Simulation summary

- ML α-In2Se3 (octahedral In down) on a Ru(0001) electrode: r2SCAN+rVV10 unrelaxed work of adhesion 2.069 J/m², interface distance d 2.22 Å, contact work function 5.170 eV, ΔE_vac on adding the sheet -1.095 eV